Calculated properties

Task: estimate the optB86b-vdW result for MoNi3 (P6_3/mmc) (remark: doubtful: it includes the strain energy of another functional's geometry).
Answer: formation energy -0.05 eV/atom